Al5GaP3As3 in #6, neutral H in an interstitial position (H_i), 24-atom host supercell, chemical potentials taken from the elemental phases
functional: r²SCAN
formation energy E_f: 1.88 eV

ordered Mg0.5Cd0.5S0.75Se0.25 in #65, neutral Cd vacancy (VCd), 32-atom host supercell, chemical potentials taken from the elemental phases
functional: r2SCAN+D4
formation energy E_f: 3.18 eV